Calculated properties

Formula; Case; Method; Activation energy (Ea) relative to the adsorbed reactant state [eV]
the reaction Ru(acac)* → Ru(CH3C(O)CHC(CH2)O)* + H* on Ru(0001); acac: acetylacetonate; RPBE//rev-vdW-DF2; 1.06